Calculated properties

The etch step (*O)SiF3 + HF(g) → *OH + SiF4(g) (HF breaking the last Si-O back bond; once the site has reacted with 2 HF) on α-cristobalite SiO2(101) with 4.9 NH2 per 100 Å² (simulation cell of 1.63 nm²) was studied in r2SCAN+rVV10 (remark: the surface is metastable, as it has a lower form), where its highest occupied level of the slab relative to the vacuum level before reaction equals -6.18 eV, its lowest unoccupied level of the slab relative to the vacuum level before reaction equals -0.70 eV and its change in outward dipole moment per cell from the initial surface to the transition state equals -0.54 e Å.